First-principles data

## CH3C(C)CHC* on Ru(0001)
r2SCAN+rVV10//rev-vdW-DF2 results
remark: the same calculation in rev-vdW-DF2 missed its lab check
formation energy (reference species: CH4(g), H2(g)): 4.27 eV

## InGaZnO4 in the amorphous phase, O atom (of a hydroxyl; neighbours Zn at 1.99 Å (which has 5 O), Ga at 2.01 Å (5 O), Zn at 2.25 Å (4 O); H at 0.989 Å; 0.99 Å from the defect) at interstitial H (charge +1; as a hydroxyl; nearest metals Ga at 2.5 Å, Zn at 2.5 Å, Zn at 2.7 Å, Ga at 2.7 Å and Ga at 2.8 Å)
r2SCAN results
remark: such values missed their lab check; a learned potential made the glass; includes a lasting rearrangement of the glass
¹⁷O quadrupole coupling C_Q (eQV_zz/h): -4.82 MHz
electric-field-gradient (EFG) asymmetry η: 0.80